Calculated properties

According to HSE06, tetragonal Ca2CoPtN (space group P4/mmm) has a N(E) within ~0.2 eV of EF of 0.191 states/eV per atom, a G_Hill of 48.23 GPa, a polycrystalline Young's modulus (Hill) of 123.5 GPa, an elastic constant C11 of 145.0 GPa, an elastic constant C12 of 36.98 GPa and an elastic constant C13 of 49.27 GPa.
At the mBEEF level, cubic Ta3Os (space group Pm-3n) (under uniaxial strain of +1.5% in the [110] direction) shows a N(E) within ~0.2 eV of EF of 0.564 states/eV per atom, a strain energy Es of 2.907 meV atom⁻¹ and a σ_uniaxial (tensile > 0) of 3.846 GPa.
According to r²SCAN+SOC, ScPtNS (space group P4/mmm) has a N(E) within ~0.2 eV of EF of 0.230 states/eV per atom.
At the r²SCAN+rVV10 level, rhombohedral iridium(IV) oxide (IrO2) (space group R-3m) (remark: doubtful: the average over energy may be far from the value at the Fermi level itself, and can even change the other way) shows a N(E) within ~0.2 eV of EF of 0.845 states/eV per atom.
At the r²SCAN level, La2Rh4FeBi3 (space group P-4m2) (remark: not the ground state) shows a N(E) within ~0.2 eV of EF of 0.626 states/eV per atom, a spin polarization P close to the Fermi level of -33.23 %, a G_Hill of 23.59 GPa, a polycrystalline Young's modulus (Hill) of 65.95 GPa, an elastic constant C11 of 144.8 GPa and an elastic constant C12 of 63.64 GPa.
At the r²SCAN level, MgGa (space group C2/m) (-0.8% uniaxial strain along [001]) shows a N(E) within ~0.2 eV of EF of 0.338 states/eV per atom, a mean carrier speed at the Fermi energy of 11.34 10⁵ m/s, a strain energy Es of 0.303 meV atom⁻¹ and a σ_uniaxial (tensile > 0) of -0.699 GPa.
According to PBEsol, TiNb6In (space group Amm2) has a N(E) within ~0.2 eV of EF of 0.925 states/eV per atom.
At the mBEEF level, tetragonal HfIr5Al4 (space group P4/mmm) (under uniaxial strain of +0.75% in the [001] direction) shows a N(E) within ~0.2 eV of EF of 0.192 states/eV per atom, a strain energy Es of 0.633 meV atom⁻¹ and a σ_uniaxial (tensile > 0) of 2.125 GPa.
At the MS2 level, rhombohedral Pt3Al4 (space group R-3m) (constrained to the Rh3Al4 lattice) shows a N(E) within ~0.2 eV of EF of 0.337 states/eV per atom.
At the HSEsol+SOC level, orthorhombic Nb2VNi (space group Ama2) (under uniaxial strain of +0.8% in the [010] direction) shows a N(E) within ~0.2 eV of EF of 0.703 states/eV per atom.
At the r²SCAN level, Heusler FeCo2Ge shows a N(E) within ~0.2 eV of EF of 0.156 states/eV per atom, a mean carrier speed at the Fermi energy of 9.721 10⁵ m/s, a spin polarization P close to the Fermi level of 93.45 % and a maximum local spin moment of 3.103 μ_B.
According to optB88-vdW, rhombohedral LaNiO3 (+2.4% [1-100] uniaxial strain, lateral dimensions fixed) has a N(E) within ~0.2 eV of EF of 0.341 states/eV per atom.